DFT results

PBE+D3(BJ) run on GeSSe [P2/m, monoclinic], 2D slab, N = 2 layers finished: DOS near EF (about ±0.2 eV) = 0.127 states/eV per atom
LDA run on LiFe6Ge4 [R-3m], (0001) surface, 19.1 Å film finished: DOS near EF (about ±0.2 eV) = 0.783 states/eV per atom, electron spin polarization in an energy window around EF = -62.98 %, maximum spin magnetic moment on a single atom = 1.815 μ_B
rVV10 run on PdBi [P6_3/mmc, hexagonal] finished: DOS near EF (about ±0.2 eV) = 0.476 states/eV per atom, avg. Fermi velocity vF = 8.577 10⁵ m/s
PBE run on Ta2Mo2CN [I-4m2] finished: DOS near EF (about ±0.2 eV) = 0.454 states/eV per atom
LDA run on Mo3Al [Immm], (010) surface, 6.6 Å film finished: DOS near EF (about ±0.2 eV) = 0.888 states/eV per atom
WC run on B1 tantalum carbide finished: DOS near EF (about ±0.2 eV) = 0.321 states/eV per atom, avg. Fermi velocity vF = 9.426 10⁵ m/s
r2SCAN run on Cu4Pt(001) [Immm, orthorhombic], 6.5 Å thick film finished: DOS near EF (about ±0.2 eV) = 0.417 states/eV per atom
PBE run on Ni2MnSi, (110) slab, with a thickness of about 8 Å finished: DOS near EF (about ±0.2 eV) = 0.606 states/eV per atom, electron spin polarization in an energy window around EF = -8.99 %, maximum spin magnetic moment on a single atom = 3.791 μ_B